Simulation summary

amorphous SiO2 with 4.1 OH per nm², surface O atom (bonded to Si, and to Hf of the adsorbate; accepting an H bond from O; 0.6 Å below the adsorbate-free surface's top heavy atom) beside the adsorbed product of the step O-H* + O-Hf(NEtMe)3* → (O)2Hf(NEtMe)2* + HNEtMe (earlier: Hf(NEtMe)4 binds at O-H and loses NEtMe as HNEtMe), coverage 0.69 per nm²
functional: r2SCAN on r2SCAN+rVV10 geometries
remark: one small patch, and a learned potential made the glass; the surface is metastable, as it has a lower form; the product may have lower forms
ground-state q_Bader(O): -1.51 e
net Bader charge of the core-ionized oxygen atom, core-hole charge included: -0.85 e